- Y$_{3}$AuAl$_{3}$Ge$_{2}$ (P31m), substitutional Lu impurity at the Y site, site fraction 1/9: HSE06 density of states within about 0.4 eV of the Fermi energy 0.352 states/eV per atom
- Zr$_{2}$TaMoC$_{4}$ (P1), neutral H interstitial, 32 atoms/cell: r2SCAN density of states within about 0.4 eV of the Fermi energy 0.291 states/eV per atom
- La$_{2}$ZrRh$_{4}$Sb$_{3}$ (P$\bar{4}$m2), substitutional Bi impurity at the Sb site (5-fold site), site fraction 1/9: BEEF-vdW density of states within about 0.4 eV of the Fermi energy 0.760 states/eV per atom
- Y$_{3}$AlN (Pm$\bar{3}$m), substitutional Si impurity at the Al site, site fraction 1/8: optB88-vdW density of states within about 0.4 eV of the Fermi energy 0.415 states/eV per atom